{"formula": "Al2Pt2Pd", "sg": "P4/mbm, tetragonal", "xc": "r2SCAN", "minimum platinum–aluminum bond distance d_min [Å]": 2.51, "shortest Pd–Pd distance [Å]": 2.79}
{"formula": "SrAl2O4 (strontium monoaluminate)", "sg": "P6_122, hexagonal", "xc": "r2SCAN", "minimum aluminum–oxygen bond distance d_min [Å]": 1.75, "minimum strontium–oxygen bond distance d_min [Å]": 2.52}
{"formula": "CuRu2La2", "sg": "Immm, orthorhombic", "xc": "r2SCAN", "minimum ruthenium–copper bond distance d_min [Å]": 2.68, "minimum lanthanum–ruthenium bond distance d_min [Å]": 2.79}
{"formula": "CmBr3", "sg": "Cmcm, orthorhombic", "xc": "r2SCAN+rVV10", "shortest Cm–Br bond length [Å]": 2.88}
{"formula": "TaK3Cl2F6", "sg": "P-3m1, trigonal", "xc": "r2SCAN", "minimum tantalum–fluorine bond distance d_min [Å]": 1.91, "minimum potassium–fluorine bond distance d_min [Å]": 2.94, "minimum potassium–chlorine bond distance d_min [Å]": 3.10}
{"formula": "Ga4Ag6Sr", "sg": "P-6m2, hexagonal", "xc": "r2SCAN", "minimum silver–gallium bond distance d_min [Å]": 2.62, "minimum strontium–gallium bond distance d_min [Å]": 3.42}
{"formula": "Cu9O14Se4Cl6", "sg": "P1, triclinic", "xc": "r2SCAN+U", "minimum selenium–oxygen bond distance d_min [Å]": 1.70, "minimum copper–oxygen bond distance d_min [Å]": 1.89, "minimum copper–chlorine bond distance d_min [Å]": 2.22}
{"formula": "Mo3FrO8", "sg": "P-3m1, trigonal", "xc": "r2SCAN+U", "minimum molybdenum–oxygen bond distance d_min [Å]": 1.73, "minimum francium–oxygen bond distance d_min [Å]": 3.37}